First-principles data

r2SCAN+rVV10 predicts that the Ru(101̄0) surface carrying 4.4 adsorbed oxygen atoms per nm², with no termination before adsorption (0.92 nm² cell) (remark: r2SCAN+rVV10's magnetism here may be an artefact; this method missed its lab check on level shifts) has a work function of 5.42 eV and a change in work function from the unmodified surface of 0.56 eV.
r2SCAN ΔSCF on r2SCAN+rVV10 geometries gives a Br atom (bonded to Hf, and to 3 Mo of the surface; one of 2 alike) of intact adsorbed HfBr4 on pristine Mo(110) (coverage 0.89 per nm²) (remark: not checked against measurements; partly dissociated, with a bond stretched by over 18%) a core-level Br 3d5/2 binding-energy shift (relative to Br bonded to Hf in gaseous HfBr4, after adding the adsorbate-free surface's work function) of -1.59 eV, an initial-state part of the Br 3d5/2 shift (relative to Br bonded to Hf in gaseous HfBr4, after adding the adsorbate-free surface's work function) of 1.11 eV and a final-state (screening) part of the Br 3d5/2 shift (relative to Br bonded to Hf in gaseous HfBr4, after adding the adsorbate-free surface's work function) of -2.70 eV.